First-principles data

Within BLYP, In6BiSb2Se3 (C2/m) (remark: doubtful: it includes the strain energy of another functional's geometry) is found to have an alloy formation enthalpy from the P4/mmm parent compounds In2SbSe and In2BiSe of 0.464 meV/atom.